Calculated properties

* VWCr2 (P4/mmm, No. 123): r2SCAN reflectance (450 nm) 58 %, reflectance (550 nm) 60 %, reflectance (633 nm) 58 %, reflectance (650 nm) 57 %
* K2GeSe3 (P-1, No. 2): r2SCAN+rVV10 hole mass (at 22° from a) 1.2 m_e, hole mass (at 13° from [1−11]) 4.2 m_e, hole mass (at 19° from [1−1−1]) 10 m_e
* La6Mg2CoRu (Fm-3m): r2SCAN volume 32.4 Å³ per atom
* Na2LaCeSe4 (P2/m, No. 10): r2SCAN+rVV10 volume 27.7 Å³ per atom